## Ta-W-Mo compound TaW2Mo13 (P4/mmm, #123)
r²SCAN results
volume: 15.8 Å³/atom

## ordered Hf0.25Zr0.75O2 (P1, #1)
r2SCAN+rVV10 results
mean electron effective mass: 1.95 m_e

## Ba-Ni compound BaNi3 (R-3m, #166), biaxial ε∥ = +1.5%, (0001) plane
r²SCAN results
lattice constant a: 4.147 Å
lattice constant c: 15.85 Å
density: 6.616 g/cm³
mean distance to the nearest neighbour: 2.513 Å
shortest distance from Ni to its first shell of neighbours: 2.403 Å
longest distance from Ni to its first shell of neighbours: 2.429 Å

## Hf2Ti2SnS10 (hafnium titanium tin sulfide) (C2/m, #12), biaxial ε∥ = +2.4%, (100) plane
r2SCAN+D3(BJ) results
lattice constant a: 21.56 Å
lattice constant b: 3.632 Å
lattice constant c: 8.674 Å
density: 4.503 g/cm³
mean distance to the nearest neighbour: 2.468 Å
shortest distance from Ti to its first shell of neighbours: 2.387 Å

## Hf-Mn-Ru compound Hf5Mn4Ru (P4/mmm, #123)
SevenNet-0 (machine-learned potential) results
elastic constant C44: 2.62 GPa
Poisson's ratio (Hill average): 0.461

## ScZrNO2 (I212121)
RPA@r2SCAN results
formation energy: -2.84 eV/atom

## VPd2Au (R-3m)
PET-MAD-S 1.6 (machine-learned potential) results
bulk modulus: 152 GPa

## Ru-Pd-Ni compound Ru4Pd4Ni (I4/mmm, #139), using the Fe4Pd4Ni cell parameters
GGA-PBEsol results
density of states within about 0.2 eV of the Fermi level: 1.331 states/eV per atom

## Rb2SiSb2 (Ibam, #72), biaxial ε∥ = +1%, (010) plane
HSE results
theoretical band gap: 1.19 eV

## Cu4As6N12O (I-43m, #217)
MS1 results
remark: doubtful: the average over energy may be far from the value at the Fermi level itself, and can even change the other way
density of states within about 0.4 eV of the Fermi level: 0.404 states/eV per atom
spin polarisation near the Fermi level: -80.27 %

## RuIrO4 (ruthenium iridium oxide) (Pmn21, #31)
r²SCAN results
volume: 10.6 Å³/atom

## AlGa3N4 (Amm2)
TPSSh results
theoretical band gap: 3.06 eV
measured: Al0.25Ga0.75N (alloy): optical gap 4.2 eV (film, nanostructure, 10 K, approximate absorption edge, waveguide layer in GaN quantum dot heterostructure, photoluminescence excitation)